Computed values

SrCaC2O6 (R-3) was studied in BLYP (remark: doubtful: the cell and its end members may not have kept one structure), where its mixing energy relative to CaCO3 and SrCO3 in the R-3c structure equals -2.584 meV atom⁻¹.